DFT results

Compound; Case; Method; Remark; Result
N dopant on the O site at the 180° (010) domain wall in orthorhombic Pca2_1 Hf0.5Zr0.5O2; with the tetragonal pattern reversed and the polar layers in register, which is locally Pbca, cations ordered in planes that alternate along c, charge -1, defect at (0.25, 0.75, 0.25) of the non-polar parent's cell, 3-fold O site, one defect per 53 Å² of wall, wall moving with oxygen crossing the cation plane; LDA on r2SCAN+rVV10 geometries; "not checked against measurements; uncorrected for its images' field, which can attract the wall"; "E_a for the wall step through the defect, easier direction 0.755 eV; E_b (wall step through the defect, harder direction) 0.798 eV; overall DW propagation barrier across the defect site (easier direction) 0.809 eV; overall DW propagation barrier across the defect site (harder direction) 0.837 eV"
gas-phase dissociative ionization e⁻ + LaMeCl2 → LaMeCl + Cl⁺ + 2 e⁻; -; r2SCAN-D4//ωB97X-D3(BJ); not checked against measurements; 0 K thermochemical threshold energy 18.28 eV
N on O's site in amorphous InGaZnO4 (cooled at 270 K/ps); mean over sites; HSE06; "a learned potential made the glass; not checked against measurements, and a related check on crystals missed; a single hole may be bound too weakly"; effective U of the defect -0.14 eV
bare (100)-oriented TiN surface; ordered monolayer of the alkyne C6H10 (R-C≡CH → RCC* + ½ H2, R = butyl), 4.48 molecules per nm², 2 per cell; BEEF-vdW on rev-vdW-DF2 geometries; not checked against measurements; "SAM formation energy per molecule vs the unfunctionalized surface and gas-phase precursor (negative if exothermic) -0.39 eV; substrate workfunction (WF) before SAM deposition 3.14 eV"